Q: What does PBEsol + transition-state theory with r²SCAN vibrations give for CoSi2 in Fm-3m, cubic (0.2 at.% excess Si) (remark: the same calculation in r2SCAN missed its lab check on diffusion in compounds; a lower path may exist)?
A: The diffusion activation energy Q of Co for net transport, not tracer diffusion, at 300 °C is 2.55 eV.